DFT results

TiGeAs (P4/nmm), (110) surface; r2SCAN; surface energy: 1.12 J/m²
orthorhombic PtSnTe (010) surface (Pca2_1, no. 29); r2SCAN; surface energy: 0.51 J/m²
triclinic Al15IrO40Ti8 (1-20) surface (P1, no. 1); r2SCAN; surface energy: 1.25 J/m²
CuGa4As3Te2 (I-4m2), (001) surface; r2SCAN+rVV10 (remark: may be polar); surface energy: 1.18 J/m²